Computed values

Zn2SSe (space group P-4m2) was studied in PBE0@PBE, where its calculated band gap equals 3.46 eV.

Within DFT (LDA), orthorhombic HfZrSi2O8 (space group Amm2, #38) (at 1.5 GPa) is found to have a calculated band gap of 2.58 eV.

trigonal ZrSnS4 (space group P-3m1, #164) was studied in PBE+D3(BJ), where its calculated band gap equals 0.76 eV.

Within DFT (PBEsol), orthorhombic MgY2NiAg (space group Cmmm, #65) is found to have a calculated band gap of 0.00 eV.

CoNiAl2 (space group P4/mmm) (at 16 GPa) was studied in DFT (LDA), where its calculated band gap equals 0.00 eV.

Within DFT (LDA), tetragonal BaAuTeF (space group P4/nmm, #129) is found to have a calculated band gap of 0.57 eV.

Within DFT (PBEsol), monoclinic LuGaO3 (space group C2/m, #12) (on the lattice of InGaO3) is found to have a calculated band gap of 3.26 eV.

monoclinic GeSn3S5Se3 (space group Pm, #6) (-0.8% biaxial strain in the (001) plane) was studied in PBE0@PBE, where its calculated band gap equals 1.73 eV.

Within revPBE, hexagonal WN (space group P-62m, #189) is found to have a calculated band gap of 0.00 eV.

ZrVO4 (space group P-3m1) was studied in LDA (VWN), where its calculated band gap equals 0.00 eV.

trigonal BeZnSeTe (space group P3m1, #156) (+3% biaxial strain in the (0001) plane) was studied in RPBE, where its calculated band gap equals 1.24 eV.

Pd2Ir2GeSi3 (space group Pm) was studied in r2SCAN+rVV10, where its calculated band gap equals 0.00 eV.

Within DFT (PBEsol), orthorhombic TaNbO5 (space group Pmn21, #31) is found to have a calculated band gap of 2.06 eV.

Experiment gives AgGaS2 (I-42d) a band gap of 2.62 eV (298 K). Within HSE06@PBE, chalcopyrite AgGaS2 (space group I-42d, #122) is found to have a calculated band gap of 2.02 eV.

monoclinic Ti2ZrN3 (space group P2/m, #10) was studied in DFT (PBE), where its calculated band gap equals 0.00 eV.

Within DFT (PBEsol), cubic Pb2ZrFeO6 (space group Fm-3m, #225) is found to have a calculated band gap of 0.00 eV.

cubic RuSi (space group P213, #198) (on the lattice of CoSi) was studied in WC, where its calculated band gap equals 0.21 eV.

rhombohedral GaAlSb2 (space group R3m, #160) (+2% biaxial strain in the (0001) plane) was studied in AM05, where its calculated band gap equals 0.00 eV.

trigonal CdSnSb2 (space group P3m1, #156) (+1% uniaxial strain along [0001]) was studied in DFT (PBEsol), where its calculated band gap equals 0.00 eV.

Within DFT (PBE), Y2CdZrO6 (space group P21/c) (+3% uniaxial strain along [100], other dimensions held) is found to have a calculated band gap of 1.86 eV.

Within rev-vdW-DF2, rhombohedral GaAlNAs (space group R3m, #160) is found to have a calculated band gap of 0.00 eV.

hexagonal LuNi5 (space group P6/mmm, #191) (+2% uniaxial strain along [1-100], other dimensions held) was studied in DFT (PBE), where its calculated band gap equals 0.00 eV.

orthorhombic W6Ir5Pt (space group Pmm2, #25) (at 5 GPa) was studied in DFT (PBEsol), where its calculated band gap equals 0.00 eV.

Within hybrid DFT (HSE06), trigonal LaAgOS (space group P3m1, #156) is found to have a calculated band gap of 1.10 eV.

tetragonal Sn3HfTi2O9 (space group P4mm, #99) (on the lattice of Pb3HfTi2O9) was studied in RPBE, where its calculated band gap equals 0.97 eV.

Within DFT (PBEsol), cubic HfWSi (space group F-43m, #216) is found to have a calculated band gap of 0.00 eV.

zinkosite (ZnSO4) was studied in HSE06@PBE, where its calculated band gap equals 6.14 eV.

rhombohedral KLiBi2O6 (space group R32, #155) (-2% uniaxial strain along [1-100]) was studied in DFT (PBEsol), where its calculated band gap equals 0.23 eV.

As measured, unstrained BP (zincblende, F-43m) has a band gap of 2.1 eV (300 K). cubic BP (+1.2% biaxial strain in the (110) plane) was studied in DFT (LDA), where its calculated band gap equals 1.05 eV.

tetragonal TiCu (space group P4/nmm, #129) (-4.5% biaxial strain in the (001) plane, other dimensions held) was studied in DFT (LDA), where its calculated band gap equals 0.00 eV.

In experiments on CaSnO3 (orthorhombic perovskite), the band gap is 4.4 eV. cubic perovskite CaSnO3 (space group Pm-3m, #221) was studied in GW (G₀W₀@PBEsol), where its calculated band gap equals 3.57 eV.

orthorhombic Pb2ZrSnO6 (space group Pmm2, #25) was studied in HSE06@PBE, where its calculated band gap equals 3.85 eV.